Computed values

optB88-vdW predicts that Y₈Bi₂Te₃S₃ (C2/m, monoclinic) (remark: doubtful: it includes the strain energy of another functional's geometry) has an excess enthalpy over a mechanical mixture of Cmmm Y₄BiTe₃ and Cmmm Y₄BiS₃ of 64.71 meV/atom.